## LuRuB4 (Pbam, No. 55), r²SCAN geometry, c < a < b setting
hybrid DFT (HSE06) results
ballistic conductance per area (across the (001) plane): 0.191 ×10¹⁵ S/m²
ballistic conductance per area (across the (100) plane): 0.218 ×10¹⁵ S/m²
ballistic conductance per area (across the (010) plane): 0.188 ×10¹⁵ S/m²
ballistic conductance per area (across the (110) plane): 0.220 ×10¹⁵ S/m²
ballistic conductance per area (across the (101) plane): 0.203 ×10¹⁵ S/m²
ballistic conductance per area (across the (011) plane): 0.194 ×10¹⁵ S/m²

## SrZn5 (P6/mmm, No. 191), r2SCAN-relaxed structure
DFT-PBEsol results
ballistic conductance per area (across the (0001) plane): 0.613 ×10¹⁵ S/m²
ballistic conductance per area (across the (10-10) plane): 0.549 ×10¹⁵ S/m²
ballistic conductance per area (across the (11-20) plane): 0.575 ×10¹⁵ S/m²
ballistic conductance per area (across the (10-11) plane): 0.659 ×10¹⁵ S/m²

## LaPtGe (I41md, No. 109), r2SCAN-relaxed structure
LAK results
ballistic conductance per area (across the (001) plane): 0.255 ×10¹⁵ S/m²
ballistic conductance per area (across the (100) plane): 0.328 ×10¹⁵ S/m²
ballistic conductance per area (across the (110) plane): 0.375 ×10¹⁵ S/m²
ballistic conductance per area (across the (101) plane): 0.330 ×10¹⁵ S/m²
ballistic conductance per area (across the (111) plane): 0.373 ×10¹⁵ S/m²

## full-Heusler ScNi2In
r2SCAN + spin-orbit coupling results
remark: not checked against measurements
ballistic conductance per area (across the (001) plane): 0.733 ×10¹⁵ S/m²
ballistic conductance per area (across the (110) plane): 0.818 ×10¹⁵ S/m²
ballistic conductance per area (across the (111) plane): 0.877 ×10¹⁵ S/m²
ballistic conductance per area (mean over all planes): 0.814 ×10¹⁵ S/m²

## Zr2Be17 (R-3m, No. 166), r2SCAN-relaxed structure
LAK results
ballistic conductance per area (across the (0001) plane): 0.412 ×10¹⁵ S/m²
ballistic conductance per area (across the (10-10) plane): 0.407 ×10¹⁵ S/m²
ballistic conductance per area (across the (11-20) plane): 0.397 ×10¹⁵ S/m²
ballistic conductance per area (across the (10-11) plane): 0.408 ×10¹⁵ S/m²

## ZrSi2-type LuGe2
RPBE results
remark: not checked against measurements
ballistic conductance per area (across the (001) plane): 0.708 ×10¹⁵ S/m²
ballistic conductance per area (across the (100) plane): 0.574 ×10¹⁵ S/m²
ballistic conductance per area (across the (010) plane): 0.416 ×10¹⁵ S/m²
ballistic conductance per area (across the (110) plane): 0.569 ×10¹⁵ S/m²
ballistic conductance per area (across the (101) plane): 0.622 ×10¹⁵ S/m²
ballistic conductance per area (across the (011) plane): 0.699 ×10¹⁵ S/m²

## TaCoSi (Pnma, No. 62), relaxed using the r2SCAN functional, b the shortest axis and c the longest
hybrid DFT (HSE06) results
ballistic conductance per area (across the (111) plane): 0.155 ×10¹⁵ S/m²

## Ta4AlC3 MAX phase, r2SCAN-relaxed structure
r2SCAN + spin-orbit coupling results
ballistic conductance per area (across the (0001) plane): 0.301 ×10¹⁵ S/m²
ballistic conductance per area (across the (10-10) plane): 0.403 ×10¹⁵ S/m²
ballistic conductance per area (across the (11-20) plane): 0.411 ×10¹⁵ S/m²
ballistic conductance per area (across the (10-11) plane): 0.403 ×10¹⁵ S/m²

## hexagonal Ni2P, r2SCAN-relaxed structure
DFT (r2SCAN) results
ballistic conductance per area (across the (0001) plane): 0.616 ×10¹⁵ S/m²
ballistic conductance per area (across the (10-10) plane): 0.624 ×10¹⁵ S/m²
ballistic conductance per area (across the (11-20) plane): 0.640 ×10¹⁵ S/m²
ballistic conductance per area (across the (10-11) plane): 0.607 ×10¹⁵ S/m²

## LuCuSb2 (P4/nmm, No. 129), r2SCAN-relaxed structure
LAK results
ballistic conductance per area (across the (001) plane): 0.225 ×10¹⁵ S/m²
ballistic conductance per area (across the (100) plane): 0.502 ×10¹⁵ S/m²
ballistic conductance per area (across the (110) plane): 0.443 ×10¹⁵ S/m²
ballistic conductance per area (across the (101) plane): 0.472 ×10¹⁵ S/m²
ballistic conductance per area (across the (111) plane): 0.430 ×10¹⁵ S/m²

## ZrPtGa (P-62m, No. 189), r2SCAN-relaxed structure
r2SCAN + spin-orbit coupling results
ballistic conductance per area (across the (0001) plane): 0.528 ×10¹⁵ S/m²
ballistic conductance per area (across the (10-10) plane): 0.0557 ×10¹⁵ S/m²
ballistic conductance per area (across the (11-20) plane): 0.0555 ×10¹⁵ S/m²
ballistic conductance per area (across the (10-11) plane): 0.456 ×10¹⁵ S/m²

## LuPdAl (P-62m, No. 189)
DFT-PBEsol results
remark: not checked against measurements; the lattice has imaginary phonons at 295 K in one or more functionals
ballistic conductance per area (across the (0001) plane): 0.737 ×10¹⁵ S/m²
ballistic conductance per area (across the (10-10) plane): 0.416 ×10¹⁵ S/m²
ballistic conductance per area (across the (11-20) plane): 0.422 ×10¹⁵ S/m²
ballistic conductance per area (across the (10-11) plane): 0.723 ×10¹⁵ S/m²
ballistic conductance per area (mean over all planes): 0.589 ×10¹⁵ S/m²

## Zr5Al4 (P63/mcm, No. 193), r2SCAN-relaxed structure
r2SCAN + spin-orbit coupling results
ballistic conductance per area (across the (0001) plane): 0.493 ×10¹⁵ S/m²
ballistic conductance per area (across the (10-10) plane): 0.276 ×10¹⁵ S/m²
ballistic conductance per area (across the (11-20) plane): 0.274 ×10¹⁵ S/m²
ballistic conductance per area (across the (10-11) plane): 0.455 ×10¹⁵ S/m²

## YNi12B6 (R-3m, No. 166), r2SCAN-relaxed structure
LAK results
ballistic conductance per area (across the (0001) plane): 0.589 ×10¹⁵ S/m²
ballistic conductance per area (across the (10-10) plane): 0.528 ×10¹⁵ S/m²
ballistic conductance per area (across the (11-20) plane): 0.519 ×10¹⁵ S/m²
ballistic conductance per area (across the (10-11) plane): 0.551 ×10¹⁵ S/m²

## Ca4Ni4Ge3 (Cmcm), r2SCAN structure, axes a < b < c
DFT (r2SCAN) results
ballistic conductance per area (across the (111) plane): 0.476 ×10¹⁵ S/m²

## SrRu2As2 (I4/mmm, No. 139), r2SCAN-relaxed structure
DFT-PBEsol results
ballistic conductance per area (across the (001) plane): 0.307 ×10¹⁵ S/m²
ballistic conductance per area (across the (100) plane): 0.321 ×10¹⁵ S/m²
ballistic conductance per area (across the (110) plane): 0.309 ×10¹⁵ S/m²
ballistic conductance per area (across the (101) plane): 0.330 ×10¹⁵ S/m²
ballistic conductance per area (across the (111) plane): 0.314 ×10¹⁵ S/m²